Computed values

| Compound | Symmetry | Functional | Atomic volume [Å³/atom] |
|---|---|---|---|
| Ca4OS3 | Pmn21 | r2SCAN meta-GGA | 25 |
| Sc8ZrN6 | R-3 | r2SCAN meta-GGA | 14 |
| NbTiC2 | R-3m, No. 166 | r2SCAN meta-GGA | 11 |
| GaNiMn6N2 | Fm-3m, No. 225 | r2SCAN meta-GGA | 12 |
| Zr5NbC3 | C2/m | r2SCAN meta-GGA | 17 |
| Co3MnGe2 | P-3m1, No. 164 | r2SCAN meta-GGA | 12 |
| AlCoMn | I4mm, No. 107 | r2SCAN meta-GGA | 13 |
| CaSr6H12 | R-3, No. 148 | r2SCAN meta-GGA | 18 |
| ordered In0.2Ga0.8As0.8P0.2 | R3m, No. 160 | r²SCAN+rVV10 | 23 |
| AlSc3O6 | R3, No. 146 | r2SCAN meta-GGA | 11 |
| ordered W0.875Mo0.125 | Im-3m, No. 229 | r2SCAN meta-GGA | 16 |
| Sr4Li | I4/mmm, No. 139 | r2SCAN meta-GGA | 50 |